Simulation summary

| Crystal | Space group | Case | Method | Remark | Result |
|---|---|---|---|---|---|
| porous OSG (SiCOH) network of composition Si27C18O45H54 with three Si atoms for every two methyl groups | - | reaction Si-O + H2S → Si-SH + H-O of one molecule with one Si-O bond, single typical site: bond length 1.62 Å, Si under attack with 3 O and 1 C neighbors, departing O with 2 Si neighbors and a bond angle of 141° | r²SCAN on r²SCAN+rVV10 geometries | barely checked against measurements; the glass is a bond-switching model; probably about 0.2 eV too low, to judge by coupled cluster on molecules | energy of the transition state with respect to the separated reactants (free molecule and glass) 1.91 eV; ETS − E(lowest state of the molecule beside the bond) 2.06 eV |
| Mo(110) (clean) | - | band of the rock of CH3 bonded to N (the 3rd highest in wavenumber of 4 such; one mode per cell) at the reacting site before the step NMe2* → MeN=CH2* + H* (earlier: NMe2 is adsorbed alone), 1.1 nm² surface cell | PBEsol | not checked against measurements | absolute IR intensity A per cell (E-field perpendicular to the surface) 0.0 km/mol |
| Zn substituting for Co at the coincidence interface of Si-terminated CoSi2(111) with Ta-terminated WC-type TaN(0001) | - | one solute atom per 0.86 nm², matched at 7:12 surface cells, rotated by 10.9°, TaN strained by -2.2% and -2.2% | RPBE | not checked against measurements; an idealized interface, with no sites tried inside the TaN | lowest segregation energy, referenced to a substitutional site in bulk CoSi2 (negative values favour segregation) -0.47 eV |
| a-InZnO (In:Zn = 1:3) | - | O atom (bonded to 3 In and 2 Zn; to 2 In and 2 Zn without the defect; 3.72 Å from the defect) at an O vacancy with one H 3.4 Å away (charge -1; as H on metal; the missing O was bonded to 3 In and 1 Zn; the metals nearest to the vacant site are In at 1.7 Å, Zn at 2.0 Å, Zn at 2.2 Å, Zn at 2.7 Å and Zn at 3.0 Å) | HSE06 on r²SCAN geometries | such values missed their lab check; a learned potential made the glass; it may ionize in a larger cell; metals trap two of the electrons, and in HSE06 such forms are almost never as stable as charge +1 | ¹⁷O NMR quadrupolar coupling parameter C_Q -1.44 MHz |
| wurtzite GaN | P63mc | Fe on Ga's site next to Mg on Ga's site, charge -1, Cs symmetry, local vibrational mode: the 3rd highest of 3, in a phonon gap | r2SCAN | - | fraction of the mode's kinetic energy localized on the defect's Mg atom 0.36; normalized kinetic energy distribution (KED) weight of the Ga atom contributing most to the mode out of 3 nearby 0.10; fractional contribution of a nearby gallium atom to the kinetic energy of the mode (2nd highest of 3 such contributions) 0.09; normalised kinetic energy distribution (KED) weight of the Ga atom contributing 3rd most to the mode out of 3 nearby 0.08; squared amplitude of the normalized mass-weighted eigenvector on a Fe atom close to the defect 0.05; fractional contribution to the kinetic energy of the mode from one nitrogen atom located 2.04 Å from the defect magnesium 0.03 |
| dissociation step *SiClOCH(CH3)2 → *CH3CH(CH3)O + *SiCl on the (0001) facet of Ti5Si3 terminated by both Si and Ti | - | - | optB88-vdW//rev-vdW-DF2 | the same calculation in rev-vdW-DF2 missed its lab check; the program warned about an electronic state; the barrier may be too low, as DFT didn't follow the whole path | activation barrier relative to the adsorbed reactant 0.59 eV |
| elemental silicon (Si) | - | Sb_{Si}–Sb_{Si} center, total magnetic moment 0 μB for q = +2 and 1 μB for q = +1 | HISS | the pair isn't bound at some charges; depends on the cell's size; such values missed their lab check | Franck–Condon relaxation energy in charge state +2 after a vertical transition from charge state +1 0.01 eV; Huang–Rhys factor S for relaxation in charge state +2 from the geometry of charge state +1 0.53; effective phonon energy ħΩ in charge state +2, along the +2/+1 configuration coordinate 27 meV; Franck–Condon relaxation energy in charge state +1 after a vertical transition from charge state +2 0.01 eV; Huang–Rhys factor S for relaxation in charge state +1 from the geometry of charge state +2 0.50; effective phonon energy ħΩ in charge state +1, along the +2/+1 configuration coordinate 24 meV |
| the aqueous oxidation of the Zn-Se bond of Zn(OH)(H2O)2-SeH (a cluster model of ZnSe) by Br2 | - | 3 further explicit waters, etchant at 1 mol/L, multistep oxidation | PBE0-D3(BJ)/SMD//B3LYP-D4 | this method missed its lab check; the metal has fewer neighbors than in many solids, so may react far more easily than its film; the metal may hold too few waters; ωB97M-V's barriers on metals are below measured ones | largest free energy barrier at 25 °C measured from the reactants or any preceding minimum 21.0 kJ/mol; log10 of the per-bond transition state theory rate in s⁻¹ at 25 °C in 1 M etchant 9.1 |
| Ga2O3 with an amorphous structure | - | O atom (bonded to 3 Ga; 2.66 Å from the defect) at an O vacancy holding one H (charge -1; as H on metal; the missing O was bonded to 3 Ga; nearest metals Ga at 1.9 Å, Ga at 2.0 Å, Ga at 2.2 Å, Ga at 3.0 Å and Ga at 3.2 Å) | HSE06 on r²SCAN geometries | such values missed their lab check; a learned potential made the glass; metals trap two of the electrons | ¹⁷O NMR quadrupolar coupling parameter C_Q 6.55 MHz |
| thermal ALD cycle Co(CO)3(NO) / purge / O2 / purge for Co on Co(0001) | - | doses: 10 Pa for 2 s then 100 Pa for 10 s, with 5 s purges | a mean-field microkinetic model on rev-vdW-DF2 (worse than guessing on published processes) | this model missed its lab check; the growth of metal is probably false, as such processes give oxides; may miss an oxide, with no Hubbard U; the model has no sink for the precursor's carbon, so any that stays limits growth; no growth of Co, with solid Co3O4 favoured; that may be false, as this functional puts deposition too far uphill | net growth per cycle of cobalt at a deposition temperature of 100 °C 0.00 atoms/nm²; net growth per cycle of cobalt at a deposition temperature of 200 °C 0.12 atoms/nm² |
| SiO2 on the polar faces of 4H-SiC | - | Si atom (bonded to 3 C at 1.86 to 1.97 Å; 1.9 Å from the defect's centre; 6.4 Å into the 4H-SiC from the interface at the C face (000-1) of 4H-SiC) at a C vacancy (charge 0; 6.4 Å into the 4H-SiC from the interface at the Si face (0001) of 4H-SiC) in a stack | HSE06 ΔSCF | atoms' shifts narrowly missed their lab check; one small model of the interface; the frozen core made Si's shifts 12% too large in test molecules | Si 2p chemical shift relative to the same atom in the absence of the defect -0.46 eV |
| gas-phase reaction Ir(iPr-amd)(CO)2 + NH3 → Ir(NH2)(CO)2 + HiPr-amd | - | iPr-amd: N,N'-diisopropylacetamidinato | transition-state theory on ωB97M(2)//PBE0-D3(BJ) | not checked against measurements; the saddle lies below the separated products; the barrier from the reactants' complex may be much higher | log10 of the reaction frequency per molecule (s⁻¹) in 100 Pa of co-reactant at 400 °C -2.3 |
| a-InZnO (In:Zn = 2:1) | - | H atom (neighbours Zn at 1.62 Å (which has 3 O), Zn at 1.67 Å (3 O); nearest O at 2.57 and 2.75 Å) at an O vacancy holding one H (charge -1; as H on metal; the missing O was bonded to 2 In and 2 Zn; nearest metals Zn at 2.1 Å, Zn at 2.2 Å, In at 2.5 Å, In at 2.5 Å and In at 3.2 Å) | r2SCAN | such values missed their lab check, which had only other elements; a learned potential made the glass; the structure isn't a minimum in HSE06; it may ionize in a larger cell; metals trap two of the electrons, and in HSE06 such forms are almost never as stable as charge +1; includes a lasting rearrangement of the glass | ²H QCC (C_Q) 0.055 MHz; EFG asymmetry parameter η 0.77 |
| an O vacancy near the interface of amorphous ZrO2 on amorphous Al2O3 | - | 3.2 Å into the amorphous ZrO2 from interface 1, at a site bonded to 3 Zr, Fermi level at the VBM of amorphous ZrO2, against O2 molecules | r2SCAN | one site in one model; a lower structure may be missing; not checked against measurements | formation energy for a defect charge of +2 -1.35 eV |
| 2H-MoS2 (P63/mmc) with 6.25% of the S atoms replaced by O (2.3×10²¹ cm⁻³) | - | neutral dopants periodically arranged in the layered bulk, cell fixed to the undoped r2SCAN+rVV10 one, spin-orbit interaction omitted | LAK on r²SCAN+rVV10 geometries | not checked against measurements | scattering potential of the dopant for conduction electrons (product of cell volume and r.m.s. matrix element, wave vector change 1.14 Å⁻¹, 0.02 eV from the band edge) 13 eV Å³ |
| the gas-phase oxidative addition Ir(acac)(CO) + GeH4 → IrH(GeH3)(acac)(CO) | - | acac: acetylacetonate | ωB97X-D3(BJ) | - | ΔSr(T = 298 K, P = 1 bar) -139.6 J/(mol K); ΔZPVE from reactants to products 8.2 kJ/mol |